DFT results

PBE+D3 predicts that a neutral Zn-site vacancy in defect chalcopyrite zinc aluminum selenide (35-atom host supercell) has a net spin moment of the cell of 2 μB and a largest spin moment on one atom of 0.220 μB.
DFT-PBEsol predicts that Si substituting for Tl in TlBS3 (P21/c) (12.5% Si) has a net spin moment of the cell of 1.003 μB and a largest spin moment on one atom of 0.158 μB.
DFT-PBE predicts that a neutral C-site vacancy (site 2 of 6) in TiSiC₂ (P3m1) (36-atom host supercell) (remark: doubtful: the moment doesn't fit the electron count, so bands are partly filled on this k-mesh) has a net spin moment of the cell of 1.809 μB and a largest spin moment on one atom of 0.343 μB.
rVV10 predicts that a neutral Ge-site vacancy in germanium selenide (Pnma) (32-atom supercell at +2% (100) epitaxial strain) (remark: doubtful) has a net spin moment of the cell of 0.342 μB and a largest spin moment on one atom of 0.033 μB.
vdW-DF-cx gives a neutral native O interstitial in nickel oxide (R3̄m) (28-atom host supercell) a net spin moment of the cell of 0.000 μB and a largest spin moment on one atom of 1.226 μB.
LDA (VWN) gives O substituting for F in RhF3 (R-3c) (16.7% O) a net spin moment of the cell of 0.999 μB and a largest spin moment on one atom of 0.326 μB.
HSE03 predicts that Pb incorporated on the Cu sublattice in K₅CuSb₂ (R3̄m) (14.3% Pb-doped, at a (0001) biaxial strain of +1.2% (ordered structure's axes)) has a net spin moment of the cell of 1 μB and a largest spin moment on one atom of 0.192 μB.
r²SCAN+rVV10 gives Nb substituting for Hf in Ba2HfZrO6 (P4/mmm) (1 in 4) (remark: doubtful: the moment doesn't fit the electron count, so bands are partly filled on this k-mesh) a net spin moment of the cell of 0.645 μB and a largest spin moment on one atom of 0.227 μB.
r²SCAN+D3(BJ)-ATM predicts that F incorporated on the O sublattice (site 2 of 4) in HfZr₂TiO₈ (P2) (site fraction 1/32) has a net spin moment of the cell of 1 μB and a largest spin moment on one atom of 0.207 μB.
DFT-r2SCAN predicts that Pb incorporated on the Al sublattice in rhombohedral perovskite BiAlO₃ (site fraction 1/8) has a net spin moment of the cell of 1 μB and a largest spin moment on one atom of 0.250 μB.
RPBE predicts that Mn incorporated on the Fe sublattice in R-phase bismuth ferrite (site fraction 1/6) has a net spin moment of the cell of 1 μB and a largest spin moment on one atom of 3.832 μB.
DFT (LDA) gives In substituting for Sn in ZrSnS3Se (P3m1) (1 in 4) (remark: doubtful) a net spin moment of the cell of 0.246 μB and a largest spin moment on one atom of 0.041 μB.
DFT-PBE gives a neutral Ga-site vacancy in ZnScGaO₄ (R3m) (28-atom host supercell) a net spin moment of the cell of 3 μB and a largest spin moment on one atom of 0.343 μB.
DFT-PBEsol gives Zn incorporated on the Al sublattice in YAl₂N₃ (Cmc2₁) (doped with 12.5% zinc) (remark: doubtful: the moment doesn't fit the electron count, so bands are partly filled on this k-mesh) a net spin moment of the cell of 0.789 μB and a largest spin moment on one atom of 0.136 μB.
DFT-PBE gives a neutral N vacancy (site 5 of 6) in Ga5InN6 (P3m1) (48-atom cell) (remark: doubtful) a net spin moment of the cell of 0.500 μB and a largest spin moment on one atom of 0.015 μB.
DFT-PBEsol predicts that a neutral Mg-site vacancy in dolomite CaMgC₂O₆ (40-atom host supercell) has a net spin moment of the cell of 2 μB and a largest spin moment on one atom of 0.138 μB.
DFT-PBE predicts that a neutral In-site vacancy (site 1 of 2) in InGaAlN₃ (Cm) (24-atom host supercell) has a net spin moment of the cell of 3 μB and a largest spin moment on one atom of 0.563 μB.
DFT (LDA) gives As substituting for S in In3GaSe3S (P3m1) (under -3% of biaxial strain in the (0001) plane (on the ordered crystal's own axes), 1 in 4) (remark: doubtful: the moment doesn't fit the electron count, so bands are partly filled on this k-mesh) a net spin moment of the cell of 0.553 μB and a largest spin moment on one atom of 0.099 μB.
revPBE gives Cl incorporated on the O sublattice in scheelite-type lead tungstate (I4₁/a) (site fraction 1/16) a net spin moment of the cell of 1 μB and a largest spin moment on one atom of 0.713 μB.
DFT-PBEsol predicts that P substituting for S in wurtzite ZnS (P63mc) (5.56% P) (remark: doubtful) has a net spin moment of the cell of 0.004 μB and a largest spin moment on one atom of 0.001 μB.
vdW-DF-cx gives Fe incorporated on the Mo sublattice (site 3 of 4) in Mo₄S₅Se₃ (P3m1) (doped with 25% iron) (remark: doubtful: the moment doesn't fit the electron count, so bands are partly filled on this k-mesh) a net spin moment of the cell of 1.353 μB and a largest spin moment on one atom of 1.397 μB.
DFT-PBE predicts that C incorporated on the N sublattice in zinc blende gallium nitride (F4̄3m) (site fraction 1/16) (remark: doubtful) has a net spin moment of the cell of 0.344 μB and a largest spin moment on one atom of 0.071 μB.
DFT-PBE predicts that Ga substituting for Zn (next to 4 S) in Zn5S4Se (I-4) (1 in 15) has a net spin moment of the cell of 0.923 μB and a largest spin moment on one atom of 0.253 μB.
DFT-PBE predicts that Pb incorporated on the Ga sublattice in GaAlO₃ (R3̄) (site fraction 1/8) has a net spin moment of the cell of 0.928 μB and a largest spin moment on one atom of 0.225 μB.
DFT-PBE predicts that a neutral Si-site vacancy in sinoite (disilicon dinitride oxide) (30-atom host supercell) has a net spin moment of the cell of 4 μB and a largest spin moment on one atom of 0.353 μB.
DFT-PBEsol predicts that Al incorporated on the Sn sublattice in SnGeSiN₄ (I2₁2₁2₁) (site fraction 1/4) has a net spin moment of the cell of 0.999 μB and a largest spin moment on one atom of 0.069 μB.
DFT-PBE gives a neutral Zr vacancy (4-fold site) in Zr3GeO8 (I-42m) (24-atom cell) a net spin moment of the cell of 4 μB.
DFT-PBEsol gives a neutral N-site vacancy (site 3 of 8) in Ge₃Si₃N₈ (P3) (28-atom host supercell) a net spin moment of the cell of 1 μB and a largest spin moment on one atom of 0.107 μB.
PBE+D3(BJ) predicts that V substituting for W in WMoS2Se2 (P-6m2) (1 in 4) (remark: doubtful) has a net spin moment of the cell of 0.122 μB and a largest spin moment on one atom of 0.060 μB.
PBE+D3(BJ) predicts that a neutral In-site vacancy (site 3 of 3) in In₃GaSe₄ (P3m1) (32-atom host supercell) (remark: doubtful: the moment doesn't fit the electron count, so bands are partly filled on this k-mesh) has a net spin moment of the cell of 0.555 μB and a largest spin moment on one atom of 0.027 μB.
rSCAN predicts that a neutral P-site vacancy (next to 4 Al) in InGaAl₄P₆ (C222) (24-atom host supercell) has a net spin moment of the cell of 1 μB and a largest spin moment on one atom of 0.077 μB.
DFT (LDA) predicts that Pb incorporated on the Ga sublattice (site 3 of 3) in Ga₃Al₄P₇ (R3m) (site fraction 1/9) (remark: doubtful) has a net spin moment of the cell of 0.237 μB and a largest spin moment on one atom of 0.035 μB.